First-principles data

formula; space group; case; functional; remark; result
monoclinic hafnium oxide; #14; Hᵢ-C_O complex, charge 0, spin 1/2, on the O site with 3 Hf at a mean 2.08 Å, about C1 symmetry, nucleus: O with 4 Hf at 2.16 to 2.28 Å, 2.88 Å from the atom with the most spin; HSE06 hybrid DFT; "this charge is never the stable one; the sign means little, as η is near 1"; "¹⁷O nuclear quadrupole coupling e²Qq/h -0.78 MHz; asymmetry parameter η 0.92"
α-quartz silica; -; Ge_Si-Ge_Si complex, charge -1, spin 1/2, about C1 symmetry, nucleus: O with 1 Si at 1.58 Å and 1 Ge at 1.80 Å, 1.8 Å from the atom with the most spin; r2SCAN on HSE06 geometries; this charge is never the stable one; "¹⁷O nuclear quadrupole coupling e²Qq/h -5.83 MHz; atomic spin population (Voronoi partitioning) 0.021 electrons"